{"formula": "bare a-Al2O3", "case": "tricarbonyl(trimethylenemethane)ruthenium adsorbed on a full inhibitor layer of aniline (bound by aniline → C6H6N* + H*; 2.7 per nm²), less one molecule per cell,, A = 1.11 nm² per cell", "xc": "r²SCAN+rVV10", "remark": "one patch of a glass that a learned potential made", "minimum interatomic distance between O of the adsorbed molecule and Al of the substrate surface [angstrom]": 2.42, "vertical position of the precursor's Ru atom relative to the topmost non-hydrogen atom of the unperturbed layer, positive above [angstrom]": -1.2, "net Bader charge on the adsorbed molecule [e]": -0.04}